Calculated properties

Ca2Tl3Bi3 (Pmmm), (111) surface | r2SCAN+rVV10 | surface energy per unit area: 0.56 J m-2
(100)-oriented orthorhombic Ba3Bi2La surface (Cmcm, #63) | PBE | surface energy per unit area: 0.26 J m-2
NiHg (Pm-3m), (210) surface, no spin | PBE | surface energy per unit area: 0.79 J m-2
(11-26)-oriented rhombohedral FGeN surface (R-3m, #166) | r2SCAN+D4 | surface energy per unit area: 0.13 J m-2
Th3CN2 (Immm), (001) surface | r2SCAN | surface energy per unit area: 1.08 J m-2
LuAu2In (Fm-3m), (111) surface | r2SCAN | surface energy per unit area: 1.07 J m-2
(001)-oriented tetragonal Ba4N2O8Ta3 surface (I4/mmm, #139) | r2SCAN | surface energy per unit area: 0.44 J m-2
(011)-oriented orthorhombic CuS2Y surface (Pnma, #62) | r2SCAN+rVV10 (remark: perhaps lowered by a distortion) | surface energy per unit area: 0.73 J m-2
(331)-oriented cubic BiCaPt surface (F-43m, #216) | r2SCAN+rVV10 | surface energy per unit area: 0.94 J m-2
(10-10)-oriented trigonal CdI6Pb2 surface (P-31m, #162) | r2SCAN+rVV10 | surface energy per unit area: 0.24 J m-2
defect chalcopyrite HgGa2S4 (I-4), (211) surface | r2SCAN+rVV10 | surface energy per unit area: 0.69 J m-2
(111)-oriented Heusler Au2InLa surface (Fm-3m, #225) | PBE | surface energy per unit area: 0.81 J m-2
(001)-oriented tetragonal O5SbTh3 surface (P4/nmm, #129) | r2SCAN+rVV10 | surface energy per unit area: 0.72 J m-2
KRh2As2 (I4/mmm), (001) surface, another cut | PBE | surface energy per unit area: 0.42 J m-2
CsMgPt5Bi2 (P4/mmm), (001) surface, another cut | r2SCAN+rVV10 | surface energy per unit area: 0.48 J m-2
(012)-oriented orthorhombic PPd8 surface (Pnma, #62) | r2SCAN | surface energy per unit area: 1.36 J m-2
HfZr2 (P-6m2), (21-31) surface | r2SCAN | surface energy per unit area: 1.99 J m-2
Hf2GaSb3 (P-4m2), (111) surface | r2SCAN | surface energy per unit area: 1.04 J m-2
(01-12)-oriented rhombohedral CaO4U surface | r2SCAN | surface energy per unit area: 0.73 J m-2
(121)-oriented orthorhombic OSiYb3 surface (Pnma, #62) | r2SCAN+rVV10 | surface energy per unit area: 1.26 J m-2
(100)-oriented tetragonal CsPb4Rh4 surface (I4/m, #87) | PBE | surface energy per unit area: 0.43 J m-2
YCu (Pm-3m), (111) surface | PBE | surface energy per unit area: 1.19 J m-2
(10-11)-oriented hexagonal AgBaBi surface (P63/mmc, #194) | r2SCAN | surface energy per unit area: 0.54 J m-2
Sc3InO (Pm-3m), (110) surface | r2SCAN | surface energy per unit area: 1.41 J m-2